DFT results

Within r²SCAN+rVV10, Co_2 supported on non-terminated Si(100) with a p(2×2) buckled-dimer structure (lowest form found, unreacted with the surface) (remark: this method missed its lab check; an atom lies within the surface; the flat form isn't level; the reference is hcp Co, though this method puts fcc lower) is found to have an energy per atom relative to the bulk metal of 1.05 eV. Within RPBE, Pd_6 cluster on the clean Ti-terminated TiN(111) surface (lowest form found, unreacted with the surface) (remark: the same calculation in r2SCAN+rVV10 missed its lab check; a larger cell may hold a lower, longer shape; the slab's magnetism may be an artefact; this method wrongly makes the bulk metal magnetic) is found to have an energy per atom relative to the bulk metal of -1.04 eV. Within PBEsol, a 6-atom Al cluster on a free monolayer of MoS2, with one top S in 16 missing (lowest form found, unreacted with the surface) (remark: the same calculation in r2SCAN+rVV10 missed its lab check) is found to have an energy per atom relative to the bulk metal of 0.85 eV and a binding energy per atom against free atoms (positive if bound) of 2.96 eV. Within r²SCAN+rVV10, a 3-atom Co cluster on α-cristobalite SiO2(101) with 4.9 Si-CH3 per nm² (lowest form found, unreacted with the surface) (remark: this method missed its lab check; rests on an intact structure that is metastable against reacting with the surface; the reference is hcp Co, though this method puts fcc lower) is found to have an energy per atom relative to the bulk metal of 3.10 eV.